Calculations on rhombohedral ScAlInGaO6 in R3 with DFT (LDA) yield an energy of mixing ΔE_mix (reference states: ScIn2GaO6 and ScAl2GaO6, both in space group R3) of -4.188 meV atom⁻¹.